Calculated properties

Crystal	Symmetry	System	Method	Remark	Result
OsAl intermetallic	Pm-3m	C_i, lowest-energy site, C coordinated by 2 Al and 4 Os, C referenced to diamond	PBEsol on rescaled r²SCAN geometries	not checked against measurements	solution energy (without zero-point energy) 1.57 eV
titanium silicide TiSi2	Fddd	helium trapped by the silicon vacancy, helium with 1 Ti in its first coordination shell	DFT (r2SCAN)	not checked against measurements	binding energy of interstitial He to the vacancy (positive if they attract, without zero-point energy) 2.65 eV; binding energy of interstitial He to the vacancy (positive if they attract, with zero-point energy) 2.67 eV